Computed values

r2SCAN meta-GGA gives an oxygen–zirconium divacancy in HfZrO4 [Pc] (O site, 1 Hf + 2 Zr neighbours at a mean 2.11 Å, net moment 0 μB at charge 0 and 1 μB at charge -1) (remark: one charge is never the lowest (negative U); the host also self-traps holes; such energies were too low in their lab check) a vertical photoionization energy for hole emission from charge state 0 of 4.25 eV. HISS gives a Se dopant on an O site in monoclinic ZrO2 [P21/c] (at the O site with 3 Zr neighbors (average distance 2.09 Å), spin moment 0 μB in the 0 charge state and 1 μB in the -1 charge state) (remark: such values missed their lab check) an E_opt (vertical), electron photoionization to the conduction band from charge -1 of 1.30 eV. r2SCAN meta-GGA predicts that a vanadium dopant on a Ti site in anatase (TiO2) (μ_tot(q = +2) = 1 μB, μ_tot(q = +1) = 0 μB) (remark: the same atoms are lower as another defect; one charge would lose its carrier to a band; the host also self-traps holes; such energies were too low in their lab check) has a vertical photoionization energy for hole emission from charge state +2 of 1.11 eV. HSE06 hybrid DFT gives a Ge dopant on an Al site next to a vacant O site in sapphire (Al2O3) (μ_tot(q = -1) = 0 μB, μ_tot(q = -2) = 1 μB) (remark: such energies were too low in their lab check) an E_opt (vertical), electron photoionization to the conduction band from charge -2 of 3.08 eV and a vertical luminescence energy for valence-band hole capture, initial defect charge -2 of 5.03 eV. DD-r2SCAN predicts that Ca on Al's site next to interstitial H in wurtzite AlN [P63mc] (net spin 0 μB at charge 0 and 1 μB at charge -1, in a metastable form at charge -1) (remark: one charge is never the lowest (negative U); such values missed their lab check) has an E_opt (vertical), electron photoionization to the conduction band from charge -1 of 4.34 eV and a vertical luminescence energy for valence-band hole capture, initial defect charge -1 of 2.31 eV.